hybrid DFT (HSE06) gives W_Ga+H near the a-SiO<sub>2</sub>/a-InGaZnO<sub>4</sub> interface (model 2) (1.8 Å from interface 1 on the amorphous InGaZnO<sub>4</sub> side) (remark: one site in one model; one charge is only metastable; the glass itself may hold the carrier; the passivant doesn't stay bonded at the defect; includes a wider rearrangement of the stack; not checked against measurements) a defect level (+1/0) above E<sub>V</sub> of a-InGaZnO<sub>4</sub> of 3.43 eV.